Simulation summary

AuAg (P63/mmc) by EAM (force field) → volume 16.8 Å³ per atom
Al2Ga3InAs5N (Cm) by DFT (PBE) → volume 22.2 Å³ per atom